First-principles data

[HSE06+BSE] CaAl2O4 [P2_1/m], uniaxial strain ε = -2.4% along [100]: refractive index at 589 nm including excitonic effects = 1.833; vs experiment: unstrained CaAl2O4 (P21/c): refractive index = 1.643 (at 589 nm, single value)
[PBEsol] Ga7AsSb6 [R3m]: Debye temperature from elastic wave velocities = 261.6 K
[r²SCAN] InAl3As2Sb2 [R3m] (remark: without LO-TO splitting): top zone-centre optical mode = 363 1/cm
[HSE06] Zr5Hg [P4/mmm], on the lattice of Zr5Zn: average DOS within approximately ±0.2 eV of the Fermi level = 1.059 states/eV per atom